First-principles data

4H-carborundum [No. 186], silicon-site calcium (CaSi), 4H polytype, quasicubic silicon site, -2 charge state, defect density 1 × 10²⁰ cm⁻³, without phonon-electron scattering, orientational average by PBEsol (partly with r²SCAN force constants) + T-matrix and Boltzmann transport (remark: the same calculation in r2SCAN missed its lab check on dopants that give free carriers; the defect's scattering is probably a little low; from a small supercell, whose images affect the defect strongly) -> lattice thermal conductivity (LTC) at T = 200 K 282 W m-1 K-1, lattice thermal conductivity (LTC) at T = 400 K 127 W m-1 K-1, lattice thermal conductivity (LTC) at T = 600 K 86.9 W m-1 K-1